[DFT (r2SCAN)] orthorhombic SrGaO4B (space group Pccn, #56): splitting of the top two valence bands = 0.00 eV
[r2SCAN+rVV10] trigonal sodium magnesium scandium chloride (NaMgScCl6) (space group P-31c, #163): splitting of the top two valence bands = 0.01 eV
[r2SCAN+rVV10] Rb2LaPmSe4 (space group P2/m): splitting of the top two valence bands = 0.00 eV
[r2SCAN+rVV10] triclinic C15H15NO4S (space group P-1, #2): splitting of the top two valence bands = 0.12 eV
[r2SCAN+rVV10] tetragonal silver titanium telluride (Ag4TiTe4) (space group I-42m, #121): splitting of the top two valence bands = 0.02 eV
[DFT (r2SCAN)] tetragonal Cu2CaGeS4 (space group I-42m, #121): splitting of the top two valence bands = 0.23 eV
[DFT (r2SCAN)] tetragonal SnBa2O2Se2 (space group I4/mmm, #139): splitting of the top two valence bands = 0.00 eV
[r2SCAN+rVV10] monoclinic Na5AtBr4 (space group C2/m, #12): splitting of the top two valence bands = 0.64 eV